gas-phase reaction AsPhCl2 → AsCl2 + Ph
functional: PBE0-D3(BJ)
length of the As-C bond to the dissociating ligand before dissociation: 1.937 Å
total Wiberg-Mayer bond order to the leaving ligand: 0.95
relaxed bond stiffness (inverse compliance) of the bond being cleaved: 261 N/m
sum of Bader atomic charges over the leaving ligand in the reactant: -0.25 e
vertical electronic dissociation energy (unrelaxed fragments): 311 kJ/mol

gas-phase reaction AsMe3 → AsMe2 + Me
functional: PBE0-D3(BJ)
length of the As-C bond to the dissociating ligand before dissociation: 1.963 Å
total Wiberg-Mayer bond order to the leaving ligand: 0.97
relaxed bond stiffness (inverse compliance) of the bond being cleaved: 248 N/m
sum of Bader atomic charges over the leaving ligand in the reactant: -0.30 e
vertical electronic dissociation energy (unrelaxed fragments): 314 kJ/mol